Task: estimate the HSE06 fit to orders result for LiNbO3-type FeInO3 (transition: Néel).
Answer: T_N^MF (HSE06, energy mapping) 568 K, Weiss temperature θ from exchange constants fitted to HSE06 spin-configuration energies -611 K, spin-wave bandwidth (HSE06, total-energy mapping) 59 meV and spin-wave velocity (HSE06, total-energy mapping) 20.9 km s⁻¹

Q: What does HSE06 fit to orders give for HfVO3 in R3c (transition: Néel)?
A: The T_N^MF (HSE06, energy mapping) is 126 K, the Weiss temperature θ from exchange constants fitted to HSE06 spin-configuration energies is -162 K, the spin-wave bandwidth (HSE06, total-energy mapping) is 22 meV and the spin-wave velocity (HSE06, total-energy mapping) is 8.0 km s⁻¹.

Task: estimate the HSE06 fit to orders result for the iron vanadium oxide Fe2VO5 in C2/c, no. 15 (transition: Néel).
Answer: T_N^MF (HSE06, energy mapping) 444 K, Weiss temperature θ from exchange constants fitted to HSE06 spin-configuration energies -106 K, spin-wave bandwidth (HSE06, total-energy mapping) 68 meV and spin-wave velocity (HSE06, total-energy mapping) 14.1 km s⁻¹

Task: estimate the HSE06 fit to orders result for the barium manganese nitride BaMn2N2 in I4/mmm, no. 139 (transition: Néel).
Answer: T_N^MF (HSE06, energy mapping) 3048 K and Weiss temperature θ from exchange constants fitted to HSE06 spin-configuration energies -5015 K

Q: What does HSE06 fit to orders give for NiB2O4 (nickel metaborate) in C2/c, no. 15 (transition: Néel)?
A: The T_N^MF (HSE06, energy mapping) is 20 K, the Weiss temperature θ from exchange constants fitted to HSE06 spin-configuration energies is -23 K, the spin-wave bandwidth (HSE06, total-energy mapping) is 6 meV and the spin-wave velocity (HSE06, total-energy mapping) is 4.0 km s⁻¹.